First-principles data

Q: What does PET-OMAD-S+D3(BJ) (machine-learned potential) give for the orthorhombic GaAl2PSb2(100) surface (space group Imm2, No. 44) (10.5 Å film)?
A: The surface energy is 0.9 J/m2.

Q: What does GGA-PBEsol give for a neutral O-site vacancy (V_O) in tetragonal SrGa2O4 (space group I-42d, No. 122) (28-atom cell, from the pure elements)?
A: The formation energy is 4.4 eV.

Task: estimate the optPBE-vdW result for a nanosheet of Pt2S3Se.
Answer: electron affinity 4.7 eV

Task: estimate the GAM result for the rhombohedral TiTaZnC(11-20) surface (space group R3m, No. 160) (9.2 Å film).
Answer: density of states within about 0.2 eV of the Fermi level 0.617 states/eV per atom

Task: estimate the PET-OMat-S (machine-learned potential) result for tetragonal MgHf4N5 (space group I4/m, No. 87).
Answer: bulk modulus 238 GPa

Q: What does HISS give for a (0001)-oriented film of Zr3In (about 10 Å thick)?
A: The density of states within about 0.2 eV of the Fermi level is 1.137 states/eV per atom.

Task: estimate the optB88-vdW result for monoclinic Sn4PtS5Se5 (space group Cm, No. 8).
Answer: calculated band gap 0.8 eV

Task: estimate the r²SCAN result for CaMg2Hg3O6 (space group C2/m).
Answer: formation energy -1.8 eV/atom

Task: estimate the GGA-PBEsol result for Mn substituting for Sc in LaSc2In3 (space group P4/mmm) (1 in 8).
Answer: lattice constant a 3.557 Å, lattice constant c 11.22 Å, mean distance from the doped site to its 14 nearest neighbours 3.205 Å and change in volume per atom -1.665 %

Q: What does MGGAC give for tetragonal FeIrO4 (space group I41md, No. 109) (remark: doubtful)?
A: The density of states within about 0.4 eV of the Fermi level is 0.449 states/eV per atom, the spin polarisation near the Fermi level is -0.09 % and the largest spin moment on one atom is 3.567 μB.

Task: estimate the MACE-MPA-0 (machine-learned potential) result for monoclinic LaIrO4 (space group P21/c, No. 14).
Answer: formation energy -2.1 eV/atom

Task: estimate the r²SCAN result for the tetragonal Na2CdTiO4(100) surface (space group I-4, No. 82) (7.6 Å film).
Answer: electron affinity 3.2 eV

Task: estimate the MS1 result for neutral interstitial Ag (Ag_i) in SrSi2-type BaSi2 (48-atom cell, Ba-rich) (remark: doubtful: it includes the strain energy of another functional's geometry).
Answer: formation energy 2.6 eV

Task: estimate the MACE-MPA-0 (machine-learned potential) result for In replacing Ag (In_Ag) in orthorhombic Ru2NiAg (space group Cmmm, No. 65) (1 in 9).
Answer: substitution energy -0.7 eV

Task: estimate the LDA result for the monoclinic Sc2Se3(010) surface (space group P21/m, No. 11) (13.3 Å film).
Answer: ionization energy 5.8 eV

Task: estimate the GGA-PBEsol result for a (010)-oriented film of YPtAg (about 14 Å thick (on the ordered crystal's own axes), with Lu for the outermost Y).
Answer: mean distance to the nearest neighbour 2.769 Å, height between the outermost atoms 12.54 Å and distance from a replaced site to the nearest atom of the rest of the film 2.660 Å

Q: What does HSE give for the (100) surface of Zr2TiO6 (space group P42/mnm) (7.1 Å film)?
A: The surface energy is 1.1 J/m2.

Q: What does HSE give for Ge replacing Ga (Ge_Ga) in rhombohedral LaPdGaAl (space group R3m, No. 160) (1 in 8) (remark: doubtful: it includes the strain energy of another functional's geometry)?
A: The substitution energy is -0.4 eV.

Q: What does r2SCAN+D3(BJ)-ATM+SOC give for a neutral S-site vacancy (V_S) (site 1 of 2) in orthorhombic Zn4S3Te (space group Amm2, No. 38) (32-atom cell, from the pure elements)?
A: The formation energy is 3.5 eV.

Task: estimate the HSE result for monoclinic La3InO3 (space group C2/m, No. 12) (remark: doubtful).
Answer: density of states within about 0.4 eV of the Fermi level 0.165 states/eV per atom

Task: estimate the GGA-PBEsol result for Y8InGa3O2 (space group Pm).
Answer: formation energy -1.2 eV/atom

Task: estimate the r²SCAN result for hexagonal Ti3Ir2In3 (space group P-62m, No. 189).
Answer: formation energy -0.6 eV/atom

Q: What does RPA@r2SCAN give for hexagonal NbVNi6 (space group P-6m2, No. 187)?
A: The formation energy is -0.2 eV/atom.

Task: estimate the GGA-PBEsol result for Cd replacing Al (Cd_Al) in tetragonal HfGaAl2 (space group I4/mmm, No. 139) (1 in 18).
Answer: density of states within about 0.4 eV of the Fermi level 0.335 states/eV per atom

Q: What does PET-OMat-S (machine-learned potential) give for triclinic Li2Ga22Ge3 (space group P1, No. 1) (middle pair) (remark: doubtful: the cells may differ in a second way, such as a distortion that only some of them made, so their differences needn't come from the stated change)?
A: The interaction energy of the pair (negative for attraction) is -0.550 eV.

Q: What does r2SCAN+SOC give for a neutral Au-site vacancy (V_Au) in hexagonal Zr4AuN3 (space group P63/mmc, No. 194) (48-atom cell, from the pure elements) (remark: doubtful: it includes the strain energy of another functional's geometry)?
A: The formation energy is 2.0 eV.

Task: estimate the PET-OMAD-S+D3(BJ) (machine-learned potential) result for Sn replacing P (Sn_P) (next to 1 Ga and 3 In) in triclinic In4GaP2As3 (space group P1, No. 1) (1 in 6).
Answer: substitution energy 1.4 eV

Task: estimate the GGA-PBEsol result for monoclinic Mg2TeS (space group Cm, No. 8).
Answer: calculated band gap 1.9 eV

Q: What does r²SCAN give for the orthorhombic LaFe2AlO6(100) surface (space group Imm2, No. 44) (5.6 Å film)?
A: The mean distance to the nearest neighbour is 1.951 Å, the distance between the film's outermost nuclei is 4.506 Å and the shortest distance between two atoms is 1.809 Å.

Task: estimate the r²SCAN result for a neutral Zn vacancy (5-fold site) in Ba2CuZn3Sn4 (space group P-4m2) (30-atom cell).
Answer: mean outward shift of the defect site's first shell of neighbours -0.054 Å and largest shift of a host atom 0.093 Å

Task: estimate the r2SCAN+D3(BJ)-ATM+SOC result for the monoclinic Zn5SSe2Te2(010) surface (space group Cm, No. 8) (8.2 Å film) (remark: doubtful: it includes the strain energy of another functional's geometry).
Answer: surface energy 0.4 J/m2

Task: estimate the AM05 result for the (110) surface of Cs2RuCl6 (space group Fm-3m) (14.3 Å film).
Answer: largest spin moment on one atom 1.388 μB